{"compound": "RbNaZn2As2", "space_group": "P-3m1", "method": "PET-OMat-S (machine-learned potential)", "volume [Å³ per atom]": 26.1}
{"compound": "BaPdZnSi", "space_group": "No. 160", "method": "PET-OMAD-S (machine-learned potential)", "volume [Å³ per atom]": 22.8}
{"compound": "Hf4CN3", "space_group": "No. 139", "method": "r²SCAN", "volume [Å³ per atom]": 11.8}
{"compound": "CaMg2Ag4", "space_group": "No. 139", "method": "HSE12s", "volume [Å³ per atom]": 21.1}